Q: What does DFT (r2SCAN) give for Bi substituting for Sb in CdInSbTe (R3m) (1 in 7)?
A: The substitution energy is 0.4 eV.

Task: estimate the DFT (r2SCAN) result for a (010)-oriented ordered Ga0.6Al0.4As0.6Sb0.4 surface (Cm) (d_slab = 4.1 Å).
Answer: E_vac − E_CBM 3.6 eV

Task: estimate the HLE17 result for Bi substituting for Ti in tetragonal SrTiO3 (I4/mcm) (1 in 8) (remark: doubtful).
Answer: total magnetization of the cell 0.111 μB and largest local spin magnetic moment μ_spin 0.021 μB

Task: estimate the BEEF-vdW result for the neutral Al vacancy in Hf-Au-Al compound HfAuAl (P63/mmc) (periodic cell with 36 atoms).
Answer: near-Fermi-level density of states (DOS, window half-width ≈ 0.4 eV) 0.620 states/eV per atom

Q: What does DFT (r2SCAN) give for Hf substituting for Nb in NbW2 (Fd-3m) (1 in 8)?
A: The substitution energy is -1.0 eV.

Q: What does DFT (LDA) give for the Cr-Ru compound CrRu2 (Pnma) (remark: doubtful: it includes the strain energy of another functional's geometry)?
A: The ΔEf is 0.1 eV atom⁻¹.

Task: estimate the hybrid DFT (HSE06) result for the (11-20) surface of tantalum tungsten molybdenum phosphide (TaW2MoP4) (P-6m2) (d_slab = 4.8 Å) (remark: doubtful: it includes the strain energy of another functional's geometry).
Answer: surface formation energy 2.4 J/m2

Task: estimate the DFT (r2SCAN) result for the neutral F vacancy (site 1 of 2) in K5F4Cl (R-3m) (periodic cell with 40 atoms).
Answer: calculated widest band gap in the vicinity of the Fermi level 3.750 eV and calculated occupied-unoccupied gap 0.793 eV

Task: estimate the MACE-MPA-0 (machine-learned potential) result for Ca3Cu7Mg2 (R-3m).
Answer: volume 18 Å³ per atom

Task: estimate the v2-sregTM result for the (100) surface of Ti-Ga compound Ti2Ga5 (P4/mbm) (d_slab = 13.6 Å).
Answer: calculated VBM–CBM gap 0.0 eV

Task: estimate the PET-OMat-S (machine-learned potential) result for a neutral Si vacancy (site 1 of 2) in W3MoSi2C6 (P3m1) (48-atom cell, from the pure elements).
Answer: defect formation energy 4.1 eV

Q: What does hybrid DFT (HSE06) give for a (010)-oriented SrLaAgSTe2 surface (Cmcm) (d_slab = 14.4 Å)?
A: The E_vac − E_CBM is 2.4 eV.

Q: What does DFT (r2SCAN) give for a (100)-oriented Sr2GaSbP surface (P21/m) (d_slab = 7.0 Å)?
A: The mean nearest-neighbor separation is 2.671 Å, the slab thickness d between the centres of the outermost atoms is 4.984 Å and the minimum interatomic distance is 2.297 Å.

Q: What does hybrid DFT (HSE06) give for the (110) surface of W-Ru-Ga compound WRu2Ga (P4/mmm) (d_slab = 8.4 Å)?
A: The work function is 4.9 eV.

Q: What does DFT (LDA) give for Co substituting for V in V (Im-3m) (12.5% Co)?
A: The near-Fermi-level density of states (DOS, window half-width ≈ 0.4 eV) is 1.260 states/eV per atom.

Task: estimate the hybrid DFT (HSE06) result for Bi incorporated on the Te sublattice (3-fold site) in barium yttrium silver telluride (BaYAgTe3) (Cmcm) (1 out of 18) (remark: doubtful).
Answer: substitution energy 2.6 eV

Task: estimate the DFT (PBEsol) result for CoPbO6At (P312).
Answer: Hill shear modulus 39.97 GPa, Hill Young's modulus EH 104.1 GPa, c11 206.4 GPa, c12 105.8 GPa, c13 60.90 GPa and c33 72.07 GPa

Task: estimate the HISS result for gold bismuth antimonide (AuBi2Sb) (R-3m).
Answer: near-Fermi-level density of states (DOS, window half-width ≈ 0.2 eV) 0.409 states/eV per atom and mean Fermi speed 13.52 10⁵ m/s

Q: What does HISS give for a sheet of yttrium indium iodide (YInI6) (C2) (N = 2 layers)?
A: The calculated Eg (direct) is 3.059 eV.

Task: estimate the hybrid DFT (HSE06) result for ordered Mg0.25Cd0.75Se0.25Te0.75 (P3m1).
Answer: lattice constant a 4.551 Å, cell parameter along the c axis 14.86 Å, crystal density 5.128 g/cm³, mean nearest-neighbor separation 2.759 Å and minimum interatomic distance 2.664 Å

Task: estimate the DFT (r2SCAN) result for PtCuAl6 (P4/mmm).
Answer: near-Fermi-level density of states (DOS, window half-width ≈ 0.4 eV) 0.336 states/eV per atom

Task: estimate the PET-MAD-S 1.6 (machine-learned potential) result for ordered LaAs0.5Sb0.125P0.375 (I4/mmm).
Answer: speed of sound (shear waves, polycrystal) 2.720 km/s and θD^el 290.9 K

Q: What does DFT (PBEsol) give for palladium selenide (Pd3Se2) (R32) (remark: without LO-TO splitting)?
A: The highest phonon wavenumber at q = 0 (without LO–TO splitting) is 223 cm^-1.

Q: What does MEAM (force field) give for the (10-11) surface of Co-Pd compound Co2Pd3 (R-3m) (d_slab = 6.9 Å)?
A: The surface formation energy is 1.9 J/m2.